M06-SX run on Na4CuAgCl6 in Cmmm, #65 (remark: doubtful: it includes the strain energy of another functional's geometry) finished: energy of mixing from Na2AgCl3 and Na2CuCl3 in the I4/mmm structure = 1.281 meV/atom